First-principles data

H$_3$PO$_4$-induced Si–N bond scission at the SiF$_2$-NH unit of the silicon nitride model ring SiF$_2$NH(SiH$_2$NH)$_3$ in water, 3 further explicit waters, etchant at 1 mol/L, associative path
functional: B3LYP-D4/C-PCM
remark: this method missed its lab check; ωB97M-V's Si-N barriers are far below those from measured etch rates
rise in G at 25 °C evaluated between the same two points as the ωB97M-V barrier: 50.3 kJ/mol

gas-phase dissociative ionization e⁻ + CrO2(OH)(OtBu) → CrO2(OtBu) + OH⁺ + 2 e⁻
functional: ωB97M-V//ωB97X-D3(BJ)
remark: not checked against measurements; the double hybrid and the other functionals disagree
0 K thermochemical limit for the reaction: 16.18 eV

α-cristobalite SiO2(101) with 4.9 single silanols per nm², Si atom (in C3H9ClSbSeSi; bonded to 3 C and Se) of the adsorbed product of the step O-SbCl2* + Se(SiMe3)2 → O-SbCl(Se(SiMe3))* + SiMe3Cl (earlier: SbCl3 binds at O-H and loses Cl as HCl), coverage 0.61 per nm²
functional: r2SCAN on r2SCAN+rVV10 geometries
remark: the product may have lower forms
Q$_{Bader}$ of Si (ground state): 2.67 e

sodium interstitial in amorphous Ni$_{60}$Nb$_{40}$, relaxed from the largest voids, mean over sites
functional: RPBE on r2SCAN geometries
remark: not checked against measurements; a learned potential made the glass
E$_{sol}$ (ref. bulk Na): 2.57 eV
solution energy at the easiest hop's saddle against bulk Na: 4.52 eV

diamond-cubic Ge, Cu$_{\mathrm{i}}$ center, charge +1
functional: r2SCAN + T-matrix
remark: not checked against measurements; rough, as an atom is too loosely held to be harmonic
frequency of the lowest phonon-scattering resonance, sharp or broad, determined from scattering phase shifts: 1.0 THz

wurtzite-phase Al$_{0.67}$Sc$_{0.33}$N (0001) layer between two grounded Ta-terminated TaN (111) contacts, 8 cation planes thick, ordered alloy with zigzag chains of the rarer cation, rock-salt TaN strained to fit the film, abrupt single-domain model, polarized from bottom to top, with one N vacancy in the outermost layer at the top interface, one per 55 Å², neutral cell, planes counted from the interface that the polarization points away from
functional: r2SCAN+rVV10
remark: not checked against measurements; the electrode is strained by up to 5.4%; an electrode reconstructed
electronic density of states D(E$_F$) in cation layer 7: 0.019 per eV per cation
electronic density of states D(E$_F$) in cation layer 8: 0.057 per eV per cation

ZnTe (space group F-43m) doped with Li to 1.1×10²¹ cm⁻³ (6.25% substitution of Zn), periodic array of neutral dopants, at the undoped r2SCAN+rVV10 lattice, no spin-orbit coupling
functional: TASK on r2SCAN geometries
remark: the same calculation in HSE06 missed its lab check
computed band gap change of the undoped host at the same hole concentration in a jellium background: 0.024 eV
absorption-edge blueshift for the pristine host with as many holes and a uniform compensating background: 0.474 eV
m*$_{opt}$ (undoped host + jellium, same hole concentration): 0.542 m_0
unscreened plasma energy of the undoped host at the same hole concentration with a jellium background: 1.68 eV

a-Ga-Zn-O (cation ratio Ga:Zn = 5:1), Ga atom (bonded to 4 O at 1.81 to 1.90 Å), defect-free, quenched sample 4
functional: LAK on r2SCAN geometries
remark: such values missed their lab check; a learned potential made the glass
quadrupole interaction constant C_Q of the ⁷¹Ga nucleus: -19.2 MHz

anatase (TiO$_2$), N$_{\mathrm{O}}$–Al$_{\mathrm{Ti}}$ pair, charge +4, C1 symmetry, local vibrational mode: the highest of 4
functional: DFT (r2SCAN)
remark: the structure may be metastable in r2SCAN
KE(defect N)/KE(mode): 0.55
normalized kinetic energy distribution (KED) weight in the mode for a neighboring O atom 1.26 Å away from the defect's N: 0.29
normalized kinetic energy distribution (KED) weight in the mode for a neighboring O atom 1.27 Å away from the defect's N: 0.16
angle of the mode eigenvector to the crystallographic c axis at the defect's nitrogen atom: 86 degrees

hydroxylated hexagonal La2O3(0001), with 10.0 OH per nm², surface O atom (bonded to H and 2 La, and to Al of the adsorbate; donating an H bond to O; 0.1 Å above the adsorbate-free surface's top heavy atom) beside the adsorbed product of the step O-AlMe(OiPr)* + H2O → O-Al(OH)(OiPr)* + CH4 (earlier: AlMe2(OiPr) monomer binds at O-H and loses Me as CH4), coverage 0.83 per nm²
functional: r2SCAN on r2SCAN+rVV10 geometries
remark: one of several forms of this termination; the surface is metastable, as it has a lower form; the product may have lower forms; a little less sure, as it converged slowly
Bader atomic charge q(O) in the core-hole final state, hole charge counted: -0.95 e

SiH$_2$Cl$_2$* → SiH$_2$Cl* + Cl* step on NiSi(111) with Ni/Si termination and a dmap precoverage of 1.9 nm⁻², 1.54 nm² cell, dmap: 1-dimethylamino-2-propoxide
functional: harmonic transition-state theory on RPBE//rev-vdW-DF2
remark: the layer has a lower arrangement that the search missed; the barrier may be too high, as the path starts above the reactants' lowest state; only an estimate, as no saddle converged
log10 k$_b$ (s⁻¹ per site, unit coverages) at 300 °C: -5.7
log10 of the reactive sticking coefficient at 300 °C, neglecting site blocking by the layer: -18.2

RhAl (Pm-3m), dissolved Na, rich limits set by the pure elements or spontaneous vacancies, ignoring other compounds
functional: RPBE on r2SCAN geometries
remark: the same calculation in r2SCAN missed its lab check; this route is in doubt
equilibrium activation energy for diffusion by the Rh vacancy mechanism, relative to its most stable site (Rh-rich limit): 7.67 eV
Rh-rich equilibrium activation enthalpy of diffusion via V_Al, with its most stable site as the zero of energy: 2.05 eV
Al-rich equilibrium activation enthalpy of diffusion via V_Rh, with its most stable site as the zero of energy: 3.01 eV
equilibrium activation energy for diffusion by the Al vacancy mechanism, relative to its most stable site (Al-rich limit): 3.73 eV